Simulation summary

formula; space group; case; theory; ionisation potential from a semi-local functional [eV]; χ (semilocal DFT) [eV]
Ag₂MgSiSe₄; I4̄2m; (1 0 2) slab; r2SCAN+rVV10; 5.73; 4.50